{"compound": "4H-SiC", "system": "In_Si, 4H phase, 1×10²⁰ cm⁻³ defects on Si h sites, charge state -1, without free-carrier scattering", "method": "r2SCAN + T-matrix and Boltzmann transport", "remark": "this method missed its lab check on dopants that give free carriers", "avg. phonon-defect scattering rate (ΔM only, f = 2 THz) [ns⁻¹]": 0.87, "avg. phonon-defect scattering rate (ΔM only, f = 3 THz) [ns⁻¹]": 6.6, "avg. phonon-defect scattering rate (ΔM only, f = 4 THz) [ns⁻¹]": 45, "avg. phonon-defect scattering rate (ΔM only, f = 6 THz) [ns⁻¹]": 350, "avg. phonon-defect scattering rate (ΔM only, f = 8 THz) [ns⁻¹]": 81, "avg. phonon-defect scattering rate (ΔM only, f = 12 THz) [ns⁻¹]": 64}